Computed values

r2SCAN+rVV10 predicts that CF2 bound to hydroxylated monoclinic HfO2(-111), areal OH densities: terminal 2.3/nm², bridging 2.3/nm² (coverage 0.76 per nm², intact) (remark: at best metastable, as a reacted form is lower in r2SCAN+rVV10; a bond of the surface opens) has a shortest F-Hf bond length between adsorbate and surface of 2.61 Å, a shortest C-Hf bond length between adsorbate and surface of 2.35 Å, a shortest C-O bond length between adsorbate and surface of 1.39 Å and a largest adsorption-induced change in C-F bond length of 0.128 Å.